Simulation summary

With HISS, we obtain for intermetallic PtAg3 in Pm-3m (+1% uniaxial strain along [001]) a density of states within about 0.2 eV of the Fermi level of 0.234 states/eV per atom, a mean Fermi velocity of 11.93 10⁵ m/s, an energy relative to the unstrained cell of 0.194 meV/atom and a uniaxial stress, positive in tension of 0.552 GPa. With BLYP, we obtain for intermetallic Hf3Mn2Pd in P4/mmm a density of states within about 0.2 eV of the Fermi level of 0.490 states/eV per atom. With DFT (LDA), we obtain for ordered ZrCuGe0.5Si0.5Sb in P-4m2 (on the lattice of Zr2Cu2GeSiAs2) a density of states within about 0.2 eV of the Fermi level of 0.222 states/eV per atom. Calculations on TaV3Si2C2 in P3m1 (on the lattice of TaV3Ga2C2) with r²SCAN+SOC yield a density of states within about 0.2 eV of the Fermi level of 0.697 states/eV per atom. Calculations on Zn3Si (zinc silicide) in Pmmm (on the lattice of Cu3Si) with DFT (r2SCAN) yield a density of states within about 0.2 eV of the Fermi level of 0.253 states/eV per atom, a mean Fermi velocity of 14.17 10⁵ m/s, a Drude plasma energy (mean over directions) of 12.08 eV and a resistivity times mean free path, ρλ (mean over directions) of 5.641 10⁻¹⁶ Ω m². Calculations on Ta2VC2Si in I4mm with r²SCAN+SOC yield a density of states within about 0.2 eV of the Fermi level of 0.354 states/eV per atom. With HSE12+SOC, we obtain for intermetallic W2MoAl in Ama2 a density of states within about 0.2 eV of the Fermi level of 0.328 states/eV per atom. With DFT (PBEsol), we obtain for Zr5TaSi4 (zirconium tantalum silicide) in P4/m a density of states within about 0.2 eV of the Fermi level of 0.623 states/eV per atom, a shear modulus (Hill average) of 103.0 GPa, a Young's modulus (Hill average) of 252.5 GPa, an elastic constant C11 of 310.7 GPa, an elastic constant C12 of 74.48 GPa and an elastic constant C13 of 102.2 GPa. With DFT (r2SCAN), we obtain for β1-Cu3Al (+1% uniaxial strain along [001]) a density of states within about 0.2 eV of the Fermi level of 0.255 states/eV per atom and a mean Fermi velocity of 12.24 10⁵ m/s. With DFT (r2SCAN), we obtain for MgPb2Sn2Se5 in R3m (on the lattice of MgCd2Sn2Se5) a density of states within about 0.2 eV of the Fermi level of 0.024 states/eV per atom. With EV93, we obtain for La2Ag2O5 in C2/m (at 4 GPa) a density of states within about 0.2 eV of the Fermi level of 0.274 states/eV per atom. With DFT (PBEsol), we obtain for La2GaGe (lanthanum gallium germanide) in Fm-3m a density of states within about 0.2 eV of the Fermi level of 0.735 states/eV per atom, a mean Fermi velocity of 4.229 10⁵ m/s, a Drude plasma energy (mean over directions) of 4.297 eV and a resistivity times mean free path, ρλ (mean over directions) of 15.52 10⁻¹⁶ Ω m². With r²SCAN-L, we obtain for intermetallic SrLaAgIn in F-43m a density of states within about 0.2 eV of the Fermi level of 0.756 states/eV per atom and a mean Fermi velocity of 3.911 10⁵ m/s. Calculations on Ti3Pt in Pm-3n (+2% biaxial strain in the (111) plane, other dimensions held) with HSEsol+SOC yield a density of states within about 0.2 eV of the Fermi level of 0.859 states/eV per atom, an energy relative to the unstrained cell of 14.45 meV/atom and a mean in-plane stress, positive in tension of 7.151 GPa. With BEEF-vdW, we obtain for FeIr2Cd3 in P4/mmm (on the lattice of FeIr2Al3) a density of states within about 0.2 eV of the Fermi level of 0.583 states/eV per atom, a spin polarisation near the Fermi level of -52.92 % and a largest spin moment on one atom of 2.266 μB. Calculations on MgLu2CoO6 (magnesium lutetium cobalt oxide) in R-3 with vdW-DF yield a density of states within about 0.2 eV of the Fermi level of 0.544 states/eV per atom, a spin polarisation near the Fermi level of -99.24 % and a largest spin moment on one atom of 0.762 μB. With SOGGA, we obtain for intermetallic ZrPtCu2 in Cmcm a density of states within about 0.2 eV of the Fermi level of 0.555 states/eV per atom. Calculations on Au2HgGeTe4 in I-42m (-0.5% uniaxial strain along [100]) with r²SCAN+SOC yield a density of states within about 0.2 eV of the Fermi level of 0.099 states/eV per atom. Calculations on intermetallic Nb3V2Cr in Cmmm with hybrid DFT (HSE06) yield a density of states within about 0.2 eV of the Fermi level of 0.856 states/eV per atom. Calculations on intermetallic YZnSn2 in P4/nmm (-1% biaxial strain in the (001) plane) with r²SCAN+SOC yield a density of states within about 0.2 eV of the Fermi level of 0.368 states/eV per atom, an energy relative to the unstrained cell of 1.838 meV/atom and a mean in-plane stress, positive in tension of -1.295 GPa. With DFT (PBEsol), we obtain for ZnNi2Si2 in I4/mmm a density of states within about 0.2 eV of the Fermi level of 0.464 states/eV per atom, a Drude plasma energy (mean over directions) of 6.001 eV, a Drude plasma energy (in the basal plane) of 5.604 eV, a Drude plasma energy (along c) of 6.726 eV, a resistivity times mean free path, ρλ (mean over directions) of 9.216 10⁻¹⁶ Ω m² and a resistivity times mean free path, ρλ (in the basal plane) of 10.14 10⁻¹⁶ Ω m². With DFT (r2SCAN), we obtain for intermetallic BaSrPdAg in Amm2 (-2% biaxial strain in the (001) plane) a density of states within about 0.2 eV of the Fermi level of 0.475 states/eV per atom, a mean Fermi velocity of 5.372 10⁵ m/s, an energy relative to the unstrained cell of 4.301 meV/atom and a mean in-plane stress, positive in tension of -1.110 GPa. With DFT (r2SCAN), we obtain for intermetallic CdYSn2 in P4/mmm a density of states within about 0.2 eV of the Fermi level of 0.406 states/eV per atom and a mean Fermi velocity of 7.954 10⁵ m/s. With r²SCAN+rVV10, we obtain for beta-MgAgSb a density of states within about 0.2 eV of the Fermi level of 0.109 states/eV per atom. Calculations on ordered Hf0.5Zr1.5Cu in P4mm with r²SCAN+D3(BJ)-ATM yield a density of states within about 0.2 eV of the Fermi level of 0.529 states/eV per atom. With hybrid DFT (HSE06), we obtain for Nb2Ru5Ir in Amm2 a density of states within about 0.2 eV of the Fermi level of 0.825 states/eV per atom. Calculations on intermetallic TaHf2MoCo2 in Fmm2 with DFT (PBEsol) yield a density of states within about 0.2 eV of the Fermi level of 0.904 states/eV per atom, a shear modulus (Hill average) of 57.90 GPa, a Young's modulus (Hill average) of 158.4 GPa, a Drude plasma energy (mean over directions) of 2.768 eV, a resistivity times mean free path, ρλ (mean over directions) of 16.11 10⁻¹⁶ Ω m² and a Poisson's ratio (Hill average) of 0.368. With DFT (PBEsol), we obtain for Ni3In2Se2 in R-3m (-2.25% biaxial strain in the (11-20) plane, other dimensions held) a density of states within about 0.2 eV of the Fermi level of 0.505 states/eV per atom, an energy relative to the unstrained cell of 11.60 meV/atom and a mean in-plane stress, positive in tension of -5.351 GPa. Calculations on intermetallic YAg in P63/mmc with DFT (LDA) yield a density of states within about 0.2 eV of the Fermi level of 0.923 states/eV per atom. Calculations on SrNiAuCd in R3m with DFT (r2SCAN) yield a density of states within about 0.2 eV of the Fermi level of 0.457 states/eV per atom and a mean Fermi velocity of 5.590 10⁵ m/s. Calculations on VTaP2 (vanadium tantalum phosphide) in P-3m1 (on the lattice of VWP2) with r²SCAN+SOC yield a density of states within about 0.2 eV of the Fermi level of 0.431 states/eV per atom. With DFT (PBEsol), we obtain for La2Si3 in Imm2 a density of states within about 0.2 eV of the Fermi level of 0.376 states/eV per atom and a Drude plasma energy (mean over directions) of 1.688 eV.